{"formula": "MnIr2Al8", "sg": "Immm", "xc": "DFT (r2SCAN)", "ΔE_f [eV per atom]": -0.6}